Computed values

crystal  space group  case  theory  remark  result  lab value
Sr2SI2  C2/m  -  rev-vdW-DF2  -  arithmetic mean of the Voigt and Reuss shear moduli 10.43 GPa; Hill-averaged Young's modulus 26.48 GPa; Poisson's ratio νH in the Hill approximation 0.270  -
LiCaBi  Pnma  (100) surface, 11.5 Å film  DFT (PBEsol)  -  ionization potential (IP) 3.4 eV  -
Zr3Hf3C4N2  P-3m1  sulfur on the nitrogen site (S_N), substitution level 1/6  DFT-LDA  -  mean density of states in a window of roughly ±0.4 eV centred on EF 0.198 states/eV per atom  -
FeCuO  P4/nmm  (100) surface, 11.3 Å film  DFT (PBEsol)  not the ground state  E_vac − EF 4.1 eV  -
gallium aluminum arsenide (GaAlAs2)  P-3m1  silicon on the gallium site (Si_Ga), substitution level 1/9  HSE06 hybrid DFT  -  mean density of states in a window of roughly ±0.4 eV centred on EF 0.263 states/eV per atom  -
BaHfN2  P4/nmm  Ge substituting for N (6-fold site), 1 in 16  mTASK  -  net spin magnetization integrated over the cell 1 μ_B; max. atomic spin moment ms 0.346 μ_B  -
CuBe3Se2Te2  C2  -  DFT (PBEsol)  -  volume 20 Å^3/atom  -
Co3Al2Si  P4/mmm  (110) surface, 7.9 Å film  HSE06 hybrid DFT  doubtful: it includes the strain energy of another functional's geometry  surface formation energy 1.9 J/m2  -
vanadyl molybdate  P4/n  -  HSE06 hybrid DFT  doubtful  computed largest gap near EF 2.463 eV  optical gap = 0.9 eV (direct allowed plot, lower of two edges, photoacoustic spectroscopy)
Fr2PoCl4Br2  I4/mmm  neutral Po vacancy, 36-atom cell  DFT (PBEsol)  doubtful: the cell isn't fully relaxed  net spin magnetization integrated over the cell 1.999 μ_B; max. atomic spin moment ms 0.260 μ_B  -
Ti-V-W-Mn compound TiVWMn  F-43m  lithium on the manganese site (Li_Mn), substitution level 1/8  AM05  -  mean density of states in a window of roughly ±0.4 eV centred on EF 1.170 states/eV per atom  -
Zn6SeTe5  Cm  aluminum on the zinc site (Al_Zn) (site 3 of 6), substitution level 1/18  r2SCAN meta-GGA  doubtful  ΔE_sub 1.2 eV  -